First-principles data

3C-SiC [F-43m], Si-site Co, charge state q = 0, spin S = 1/2, defect density 1×10²⁰ cm⁻³ by PBEsol (partly with r²SCAN force constants) + T-matrix and Boltzmann transport (remark: the same calculation in r2SCAN missed its lab check; leaves out scattering by the defect's spin or reorientation; rough, as its spin state depends on the k-points; rough, as an atom is too loosely held to be harmonic) => mean defect-induced phonon scattering rate at 2 THz 120 ns⁻¹, mean defect-induced phonon scattering rate at 3 THz 120 ns⁻¹, mean defect-induced phonon scattering rate at 4 THz 120 ns⁻¹, mean defect-induced phonon scattering rate at 6 THz 260 ns⁻¹, mean defect-induced phonon scattering rate at 8 THz 150 ns⁻¹, mean defect-induced phonon scattering rate at 12 THz 98 ns⁻¹
rhombohedral GaInZnO4 [R3m], Zn-site Sc, ordered approximant, net defect charge +1 e, 1×10²⁶ defects/m³, e-ph scattering omitted by HSE06 (partly with r²SCAN force constants) + T-matrix and Boltzmann transport (remark: the same calculation in r2SCAN missed its lab check on dopants that give free carriers; the defect's scattering is probably a little low; the real, disordered material conducts heat much less well) => mean defect-induced phonon scattering rate at 1 THz 0.042 ns⁻¹, mean defect-induced phonon scattering rate at 1.5 THz 0.23 ns⁻¹, mean defect-induced phonon scattering rate at 2 THz 0.92 ns⁻¹
wurtzite GaN [P63mc], interstitial Na, charge +1, no free-carrier scattering, 1e20 defects/cm³ by r²SCAN + T-matrix and Boltzmann transport (remark: this method missed its lab check on dopants that give free carriers; the defect's scattering is probably a little low) => mean defect-induced phonon scattering rate at 1 THz 0.036 ns⁻¹, mean defect-induced phonon scattering rate at 1.5 THz 0.19 ns⁻¹, mean defect-induced phonon scattering rate at 2 THz 0.63 ns⁻¹, mean defect-induced phonon scattering rate at 3 THz 4.0 ns⁻¹, mean defect-induced phonon scattering rate at 4 THz 44 ns⁻¹, mean defect-induced phonon scattering rate at 6 THz 89 ns⁻¹
β-Ga2O3 [C2/m], Si interstitial, charge +4, defect conc. 1E20 cm-3, w/o free-carrier scattering by r²SCAN + T-matrix and Boltzmann transport (remark: this method missed its lab check on dopants that give free carriers; the defect's scattering is probably a little low; rough, as a distortion around the defect is nearly unstable) => mean defect-induced phonon scattering rate at 1.5 THz 190 ns⁻¹, mean defect-induced phonon scattering rate at 2 THz 200 ns⁻¹, mean defect-induced phonon scattering rate at 3 THz 320 ns⁻¹, mean defect-induced phonon scattering rate at 4 THz 230 ns⁻¹, mean defect-induced phonon scattering rate at 6 THz 220 ns⁻¹
zinc-blende GaAs [F-43m], Cr interstitial, defect charge +1, spin moment 5 μB, concentration 1·10²⁰ cm⁻³, neglecting scattering by free electrons and holes by r²SCAN + T-matrix and Boltzmann transport (remark: this method missed its lab check on dopants that give free carriers; the defect's scattering is probably a little low; leaves out scattering by the defect's spin or reorientation) => mean defect-induced phonon scattering rate at 0.5 THz 0.032 ns⁻¹, mean defect-induced phonon scattering rate at 1 THz 0.91 ns⁻¹, mean defect-induced phonon scattering rate at 1.5 THz 18 ns⁻¹, mean defect-induced phonon scattering rate at 2 THz 79 ns⁻¹, mean defect-induced phonon scattering rate at 3 THz 35 ns⁻¹, mean defect-induced phonon scattering rate at 4 THz 110 ns⁻¹